First-principles data

compound	symmetry	system	functional	mean density of states in a window of roughly ±0.2 eV centred on EF [states/eV per atom]
ScTaGa2Si2	C2	(100) surface, 8.9 Å film	DFT-PBE	0.585